formula, symmetry, case, method, remark, "E_ads per H atom (vs. ½ H₂, negative = exothermic, ZPE excluded) [eV]"
Ag, No. 225, "unsupported 1.19-nm-thick nanosheet with (111) faces, made, slab of 5 atomic layers, ordered H adlayer (6.9 atoms/nm²) on the top surface", r²SCAN, not checked against measurements; the adsorbed layer is unstable against desorbing as molecules, 0.13
Mo, Im-3m, "free-standing 1.18 nm thick (111) film, 13 atomic layers, with 5.8 H atoms/nm² adsorbed in an ordered layer on the top face", RPBE on rescaled r2SCAN geometries, not checked against measurements, -0.48
Al₃Sc, No. 221, "unsupported 1.3-nm-thick nanosheet with (110) faces, made, 9-atomic-layer slab, Al termination on both surfaces, ordered H overlayer adsorbed on the upper one at a coverage of 4.2 atoms/nm²", PBEsol on rescaled r2SCAN geometries, not checked against measurements, -0.27